## Mo2Si6W(001) surface in C222, 19.7 Å film
PBE results
remark: doubtful: it includes the strain energy of another functional's geometry
surface energy: 1.93 J/m²

## AsBaFe2P(100) surface in I4mm, 7.7 Å film
revPBE results
remark: doubtful: it includes the strain energy of another functional's geometry
surface energy: 1.21 J/m²